{"formula": "InGaZnO4 quenched into the amorphous state at 3 K ps⁻¹", "case": "O atom (bonded to 1 In, 1 Ga and 1 Zn; 2.60 Å from the defect) at an O vacancy holding one H (charge -1; as H on metal; the missing O was bonded to 1 In, 1 Ga and 2 Zn; nearest metals Ga at 1.2 Å, Ga at 1.7 Å, Ga at 2.8 Å, Zn at 3.0 Å and In at 3.3 Å)", "xc": "r2SCAN", "remark": "not checked against measurements; a learned potential made the glass; it may ionize in a larger cell; metals trap two of the electrons, and in HSE06 such forms are almost never as stable as charge +1; without the cell's charged background, about 0.2 eV higher per unit of positive charge; with the core hole its sign may differ", "O 1s binding energy shift in the initial-state approximation, relative to the O mean in the pristine film [eV]": -0.26, "initial-state oxygen 1s core-electron binding energy minus that of the same atom without the defect [eV]": 0.01}
{"formula": "amorphous oxide with a metal composition of In:Ga:Zn = 1:1:2", "case": "O atom (bonded to 2 Ga and 1 Zn; 2.69 Å from the defect) at interstitial H (charge -1; as a hydroxyl; nearest metals Ga at 2.4 Å, In at 2.6 Å, Zn at 2.9 Å, Ga at 3.1 Å and Ga at 3.3 Å)", "xc": "r2SCAN", "remark": "not checked against measurements; a learned potential made the glass; metals trap two of the electrons, and in HSE06 such forms are almost never as stable as charge +1; includes a lasting rearrangement of the glass; without the cell's charged background, about 0.2 eV higher per unit of positive charge; with the core hole its sign may differ", "O 1s binding energy shift in the initial-state approximation, relative to the O mean in the pristine film [eV]": 0.12, "initial-state oxygen 1s core-electron binding energy minus that of the same atom without the defect [eV]": -0.03}
{"formula": "amorphous form of Ga2O3", "case": "O atom (bonded to 3 Ga; 3.30 Å from the defect) at an O vacancy (charge +2; the missing O was bonded to 3 Ga; nearest metals Ga at 2.2 Å, Ga at 2.3 Å, Ga at 2.7 Å, Ga at 3.3 Å and Ga at 3.8 Å)", "xc": "r2SCAN", "remark": "not checked against measurements; a learned potential made the glass; without the cell's charged background, about 0.2 eV higher per unit of positive charge; with the core hole its sign may differ", "O 1s binding energy shift in the initial-state approximation, relative to the O mean in the pristine film [eV]": 0.38, "initial-state oxygen 1s core-electron binding energy minus that of the same atom without the defect [eV]": 0.15}
{"formula": "amorphous oxide with a metal composition of In:Ga:Zn = 1:3:2", "case": "O atom (bonded to 1 In, 1 Ga and 1 Zn; 2.75 Å from the defect) at an O vacancy holding two H (charge +2; as one H on metal and a hydroxyl; the missing O was bonded to 2 Ga and 1 Zn; nearest metals Ga at 1.9 Å, Ga at 2.0 Å, Zn at 2.9 Å, Ga at 3.3 Å and Ga at 3.3 Å)", "xc": "r2SCAN", "remark": "not checked against measurements; a learned potential made the glass; without the cell's charged background, about 0.2 eV higher per unit of positive charge; with the core hole its sign may differ", "O 1s binding energy shift in the initial-state approximation, relative to the O mean in the pristine film [eV]": 0.41, "initial-state oxygen 1s core-electron binding energy minus that of the same atom without the defect [eV]": 0.47}
{"formula": "amorphous In-Ga-O with In:Ga = 3:1", "case": "O atom (neighbours Ga at 1.84 Å (which has 3 O), Ga at 1.95 Å (4 O), In at 2.20 Å (6 O); 2.4 Å from the defect) at an O vacancy holding one H (charge +1; as H on metal; the missing O was bonded to 1 In and 2 Ga; nearest metals Ga at 1.8 Å, Ga at 2.2 Å, In at 2.3 Å, In at 3.2 Å and Ga at 3.2 Å)", "xc": "r2SCAN", "remark": "not checked against measurements; a learned potential made the glass; without the cell's charged background, about 0.2 eV higher per unit of positive charge; with the core hole its sign may differ", "O 1s binding energy shift in the initial-state approximation, relative to the O mean in the pristine film [eV]": 0.47, "initial-state oxygen 1s core-electron binding energy minus that of the same atom without the defect [eV]": 0.57}
{"formula": "amorphous In-Ga-Zn oxide (In:Ga:Zn = 4:1:1)", "case": "O atom (bonded to 3 In and 1 Ga; 3.22 Å from the defect) at interstitial H (charge -1; as a hydroxyl; nearest metals Ga at 2.5 Å, Zn at 2.7 Å, In at 2.7 Å, Zn at 3.1 Å and In at 3.2 Å)", "xc": "r2SCAN", "remark": "not checked against measurements; a learned potential made the glass; it may ionize in a larger cell; metals trap two of the electrons, and in HSE06 such forms are almost never as stable as charge +1; without the cell's charged background, about 0.2 eV higher per unit of positive charge; with the core hole its sign may differ", "O 1s binding energy shift in the initial-state approximation, relative to the O mean in the pristine film [eV]": 0.09, "initial-state oxygen 1s core-electron binding energy minus that of the same atom without the defect [eV]": 0.06}
{"formula": "amorphous Ga-Zn oxide (Ga:Zn = 5:1)", "case": "O atom (bonded to 3 Ga; 2.90 Å from the defect) at an O vacancy holding two H (charge 0; as two H on metals; the missing O was bonded to 3 Ga; nearest metals Ga at 1.6 Å, Ga at 2.0 Å, Ga at 2.1 Å, Ga at 3.5 Å and Ga at 3.5 Å)", "xc": "r2SCAN", "remark": "not checked against measurements; a learned potential made the glass; with the core hole its sign may differ", "O 1s binding energy shift in the initial-state approximation, relative to the O mean in the pristine film [eV]": -0.15, "initial-state oxygen 1s core-electron binding energy minus that of the same atom without the defect [eV]": -0.36}
{"formula": "amorphous In-Zn-O with In:Zn = 1:5", "case": "O atom (of a hydroxyl; neighbours Zn at 1.95 Å (which has 4 O), In at 2.23 Å (5 O); H at 0.996 Å; 1.0 Å from the defect) at interstitial H (charge -1; as a hydroxyl; nearest metals Zn at 2.4 Å, Zn at 2.5 Å, In at 2.6 Å, Zn at 2.7 Å and In at 2.9 Å)", "xc": "r2SCAN", "remark": "not checked against measurements; a learned potential made the glass; it may ionize in a larger cell; metals trap two of the electrons, and in HSE06 such forms are almost never as stable as charge +1; without the cell's charged background, about 0.2 eV higher per unit of positive charge; with the core hole its sign may differ", "O 1s binding energy shift in the initial-state approximation, relative to the O mean in the pristine film [eV]": -0.40, "initial-state oxygen 1s core-electron binding energy minus that of the same atom without the defect [eV]": -0.35}